According to HSE06, a neutral B vacancy in BPd₆Y₂ [Fm-3m, no. 225] (36-atom cell, chemical potentials of the pure elements) (remark: doubtful: it includes the strain energy of another functional's geometry) has a ΔEf of -0.77 eV.
At the MS-B86bl level, a neutral Pd vacancy in Bi₂Pd [Fm-3m, no. 225] (palladium-rich, 24 atoms/cell) (remark: doubtful: it includes the strain energy of another functional's geometry) shows a ΔEf of 1.31 eV.
At the HSE06 level, a neutral H interstitial in Mn3FeNi12 [Cmmm] (32-atom cell, from the pure elements) (remark: doubtful: it includes the strain energy of another functional's geometry) shows a ΔEf of 0.01 eV.
According to MACE-MPA-0 (machine-learned potential), a neutral O vacancy (next to 3 Li, 1 Mg and 2 Ru) in Li₂MgO₄Ru [P2/m, no. 10] (32-atom cell, chemical potentials of the pure elements) has a ΔEf of 3.53 eV.
At the rev-vdW-DF2 level, a neutral native Se interstitial in ordered CdSe₀.₈₇₅Te₀.₁₂₅ [Pm, no. 6] (32-atom cell, chemical potentials of the pure elements) (remark: doubtful: it includes the strain energy of another functional's geometry) shows a ΔEf of 1.40 eV.
According to PBEsol, a neutral Ag vacancy in AgS₂Y [C2/m, no. 12] (32-atom cell, chemical potentials of the pure elements) has a ΔEf of 0.95 eV.
According to r²SCAN+D3(BJ), a neutral N-on-C antisite in CN₅NbTi₅ [P3m1, no. 156] (48-atom cell, chemical potentials of the pure elements) (remark: doubtful: the cells may differ in a second way, such as a distortion that only some of them made, so their differences needn't come from the stated change) has a ΔEf of -1.92 eV.
According to OFR2, a neutral H interstitial in alpha-UO3 [P-3m1] (36-atom cell, O-rich) (remark: doubtful: it includes the strain energy of another functional's geometry) has a ΔEf of -0.25 eV.